Computed values

According to r2SCAN meta-GGA, Zn₄Mg₃Ca₂ (No. 12) has a formation energy of -0.14 eV atom⁻¹. At the r²SCAN+U+rVV10 level, Co₂AgCsBr₆ (No. 15) shows a formation energy of -0.87 eV atom⁻¹.